DFT results

* Cu2ZnSnSTeSe2 [P1]: PET-OMat-S (machine-learned potential) volume 24.2 Å³/atom
* InGaSe2 [P-3m1], sheet, 1 layer: PBEsol+D3(BJ) mean electron effective mass 0.16 m_e
* lithium bisulfide (LiHS) [Pmc2_1]: HSE06 calculated widest gap near the Fermi level 4.654 eV, calculated gap between filled and empty levels 4.654 eV
* Ga3P2As(100) slab [I-4m2], film thickness 5.8 Å: PBE (remark: doubtful: it includes the strain energy of another functional's geometry) surface energy 0.74 J/m2
* rock-salt indium mononitride(001) slab [Fm-3m], film thickness 4.7 Å: LDA surface energy 1.02 J/m2
* ordered GaP0.5As0.5, slab cut parallel to the (100) plane, ~8 Å thick ({11-20} of the parent hexagonal lattice), outermost As replaced by N: revPBE ionization energy 5.30 eV
* SrAg2Hg [Cmcm]: PBE bulk modulus 44 GPa
* ordered Ga0.6Al0.4P(11-20) slab [R3m], film thickness 5.8 Å: r2SCAN ionization energy 5.74 eV